Calculated properties

Crystal & System & Theory & Shortest In-Br distance [Å] & In-N distance [Å] \\
\hline
gaseous InBr3(NCMe)⁻ & doublet, in loosely held pieces, anion of: (acetonitrile)tribromoindium & ωB97X-D3(BJ) & 2.566 & 6.647 \\